We ran HSE06 hybrid DFT on yttrium titanium fluoride (Y4TiF16) (P21) and found that its calculated smallest direct band-gap energy Eg,dir is 6.85 eV.

We ran r2SCAN+U on nickel chromium zirconium oxide (NiCr2ZrO6) (P-1) and found that its calculated smallest direct band-gap energy Eg,dir is 2.20 eV.